Simulation summary

gaseous BMe2(OtBu), name: (tert-butoxy)dimethylborane / ωB97M-V//ωB97X-D3(BJ) (remark: not checked against measurements) / vertical IP: 9.88 eV / adiabatic IE: 9.15 eV
gaseous ReO2Me, name: methyldioxorhenium / CCSD(T)//ωB97X-D3(BJ) / vertical IP: 9.19 eV
gaseous Ru(NH2)3, name: triamidoruthenium / CCSD(T)//ωB97X-D3(BJ) (remark: not checked against measurements) / vertical IP: 7.83 eV / vertical EA: 0.80 eV / adiabatic electron affinity E_ea: 0.89 eV / E(neutral) − E(anion) at the anion's equilibrium geometry: 0.82 eV
gaseous In(OMe)3, name: trimethoxoindium / r²SCAN-D4//ωB97X-D3(BJ) (remark: not checked against measurements) / vertical IP: 8.93 eV / adiabatic IE: 8.68 eV / vertical EA: 0.45 eV / adiabatic electron affinity E_ea: 1.66 eV / E(neutral) − E(anion) at the anion's equilibrium geometry: 2.56 eV
gaseous TaEtCl4, name: tetrachloro(ethyl)tantalum / B2GP-PLYP-D3(BJ)//ωB97X-D3(BJ) (remark: not checked against measurements) / vertical IP: 10.19 eV / adiabatic IE: 8.64 eV / vertical EA: 1.76 eV / adiabatic electron affinity E_ea: 2.04 eV / E(neutral) − E(anion) at the anion's equilibrium geometry: 2.30 eV
gaseous Ni(CO)3(thf), name: tricarbonyl(tetrahydrofuran)nickel / r²SCAN-D4//ωB97X-D3(BJ) (remark: not checked against measurements; the double hybrid and the other functionals disagree) / vertical IP: 7.90 eV / adiabatic IE: 7.46 eV
gaseous InMe2(CH2tBu), name: dimethyl(neopentyl)indium / PBE0-D3(BJ)//ωB97X-D3(BJ) (remark: not checked against measurements) / vertical IP: 8.30 eV / adiabatic IE: 7.39 eV / adiabatic electron affinity E_ea: 0.29 eV / E(neutral) − E(anion) at the anion's equilibrium geometry: 1.01 eV
gaseous GeCl3(OiPr), name: trichloro(isopropoxy)germane / B2GP-PLYP-D3(BJ)//ωB97X-D3(BJ) (remark: not checked against measurements) / vertical IP: 10.79 eV / vertical EA: 0.13 eV / adiabatic electron affinity E_ea: 1.55 eV / E(neutral) − E(anion) at the anion's equilibrium geometry: 3.26 eV